compound & case & functional & remark & result \\
\hline
freestanding (010)-oriented HfO$_2$ thin film 2 cation layers thick, cut from the ferroelectric orthorhombic Pca2_1 phase & polar c axis, optimized in-plane lattice constants, as-cut surface areas used, unpassivated & one-shot HSE06 on r²SCAN+rVV10 orbitals and geometries & not checked against measurements; the film left that phase as it relaxed, and what it became depends on the search; the k-mesh can miss a band edge & ionisation energy (mean of both faces) 8.41 eV; electron affinity (mean of both faces) 3.61 eV; calculated band gap (counting any surface states) 4.80 eV \\
freestanding (010)-oriented ZrO$_2$ thin film 6 cation layers thick, cut from the ferroelectric orthorhombic Pca2_1 phase & polarization along c, fluorine substituted for oxygen 2:1 on both surfaces, 2 O replaced per surface per 27 Å² cell & one-shot HSE06 on r²SCAN+rVV10 orbitals and geometries & not checked against measurements; it may have no barrier to the lower form; only metastable; the k-mesh can miss a band edge & ionisation energy (face with the higher vacuum level) 10.40 eV; ionisation energy (face with the lower vacuum level) 8.59 eV; electron affinity (face with the higher vacuum level) 4.86 eV; electron affinity (face with the lower vacuum level) 3.05 eV; calculated band gap (counting any surface states) 5.54 eV \\
freestanding (001)-oriented tetragonal Hf$_{0.5}$Zr$_{0.5}$O$_2$ (P42/nmc) thin film with a thickness of 2 cation layers & indexing cell 3.6 × 3.6 × 5.2 Å, alternate-plane Hf/Zr order, substitution per face: 2 × (2 F for one O) per 26 Å² & r²SCAN+rVV10 & not checked against measurements; the film left that phase as it relaxed, and what it became depends on the search; the k-mesh can miss a band edge & ionisation energy (mean of both faces) 8.06 eV; electron affinity (mean of both faces) 3.22 eV; calculated band gap (counting any surface states) 4.84 eV \\